Calculated properties

interstitial B at the coincidence interface of tetragonal MoSi2(110) with Ru(0001), most stable site, one solute atom per 1.24 nm², matched at 7:19 surface cells, rotated by 4.2°, Ru strained by 1.6% and 1.3% by r²SCAN (remark: an idealized interface, with no sites tried inside the Ru) -> r_min(B–Si) measured from the solute 1.96 angstrom, r_min(B–Ru) measured from the solute 2.01 angstrom, r_min(B–Mo) measured from the solute 2.32 angstrom, Bader charge on the B solute atom -1.23 e, Voronoi volume of the B solute 9.1 Å³